O-vacancy defect near the interface of an amorphous Al2O3 film on amorphous SiO2 (site in the amorphous Al2O3 film, 5.2 Å off interface 1, CN = 4 (Al)) was studied in r²SCAN (remark: one site in one model; the glass itself may hold the carrier; a nearby site is lower; a lower state of another sort isn't counted; includes a wider rearrangement of the stack; a lower structure may be missing; the same calculation in HSE06 missed its lab check), where its transition level above valence band of amorphous Al2O3 (+2/0) equals 3.46 eV.